Simulation summary

Calculations on a freestanding sheet of TlGaSeTe (R3m) (2 layers) with PBE+D3(BJ) yield an energy of cleavage of 0.4 J/m^2.
Calculations on a (001) slab of TiNiGe (Pnma) (10.6 Å film) with GGA-PBEsol yield a calculated band-gap energy of 0.0 eV.
With r2SCAN+D3(BJ), we obtain for V_Se^0 (next to 1 Hf and 2 Ti) in Hf2TiSe6 (C2/m) (27-atom cell, from the pure elements) a formation energy E_f of 2.8 eV.
With PET-OMat-S (machine-learned potential), we obtain for V_Sb^0 (site 5 of 5) in ordered Ga0.8Al0.2Sb (Cm) (30-atom cell, from the pure elements) a formation energy E_f of 3.0 eV.